DFT results

r2SCAN meta-GGA run on FePtCu (Imm2) finished: N(EF) with SOC = 0.50 per eV per atom, E_coh (SOC) = 4.75 eV/atom
r2SCAN meta-GGA run on Al2ZnRh4Mg (P4/mmm) finished: dNN(Rh–Al) = 2.58 Å, dNN(Rh–Zn) = 2.58 Å, dNN(Mg–Rh) = 2.61 Å